AgPtF6 (space group P-1) | r2SCAN | net magnetic moment μ: 0.00 μ_B/atom
Li2Hg3Cd6GeTe4Se8 (space group P-4, tetragonal) | r2SCAN+rVV10 | formation enthalpy: -0.57 eV/atom
KScOF2 (space group P4/mmm, tetragonal) | r2SCAN | shear modulus G: 61 GPa | Young's modulus of elasticity: 152 GPa
bismuth telluride (Bi3Te) (space group Pmm2, orthorhombic) | r2SCAN+rVV10 | net magnetic moment μ: 0.00 μ_B/atom
CoBe3Zn2 intermetallic (space group R-3m, rhombohedral) | r2SCAN | shear modulus G: 106 GPa | Young's modulus of elasticity: 255 GPa
AgNi2SbTe2 (space group P63/mmc, hexagonal) | r2SCAN | net magnetic moment μ: 0.00 μ_B/atom
sodium cobalt titanium oxide (NaCoTiO4) (space group Pmmn, orthorhombic) | r2SCAN | net magnetic moment μ: 0.00 μ_B/atom
cesium molybdenum telluride (CsMo3Te3) (space group P63/m, hexagonal), H interstitial defect (H_i) | r2SCAN+rVV10 (remark: may include the filling of a band) | binding energy of a single interstitial H atom: -0.41 eV
Sr2ZnTaO5F(010) (space group Pc, monoclinic) | r2SCAN | specific surface energy: 1.10 J/m2
Ti3Ag2N2 (space group R-3m) | r2SCAN | average volume per atom: 13.0 Å³ per atom
CsNb12C8Se8 (space group P-3m1, trigonal) | r2SCAN | shear modulus G: 32 GPa | Young's modulus of elasticity: 80 GPa
barium tantalum vanadium oxide (Ba2TaVO6) (space group I4/mmm, tetragonal), ion: H, by: interstitial, directions: 3 | a learned potential (on structures that it relaxed and DFT didn't) | Em (H_i, 3D, MLIP): 0.68 eV
tantalum vanadium nickel germanide (Ta4V2Ni16Ge7) (space group I4/mmm, tetragonal) | r2SCAN | formation enthalpy: -0.34 eV/atom
hafnium titanium nitride (HfTi3N2) (space group Amm2, orthorhombic) | r2SCAN | net magnetic moment μ: 0.00 μ_B/atom
BaLaCuTiO6 (space group Pma2) | r2SCAN+U | calculated energy gap: 0.12 eV
thallium copper aluminum oxide (TlCu3Al4O12) (space group Im-3, cubic), (310) facet | r2SCAN (remark: may be polar) | specific surface energy: 1.65 J/m2